First-principles data

La2PtAu3Zn4 (P-4m2) by DFT (r2SCAN) → states at Fermi level with spin-orbit coupling 0.57 per eV per atom
K2Y4Cu4Se9 (No. 12) by DFT (r2SCAN) → formation energy -1.5 eV/atom
Sr3Al2Bi4 (No. 15) by r2SCAN+rVV10 → electrons per atom (filled shells, Al 3p) 1.9, electrons per atom (filled shells, Bi 6s) 1.7, band centre from the valence band top (filled shells, Bi 6s) -11.03 eV, electrons per atom (filled shells, Bi 6p) 4.3, band centre from the valence band top (filled shells, Bi 6p) -2.27 eV
DyNiZn (No. 189) by DFT (r2SCAN) → mean Bader charge (Dy) 1.43 e, mean Bader charge (Ni) -1.07 e, mean Bader charge (Zn) -0.35 e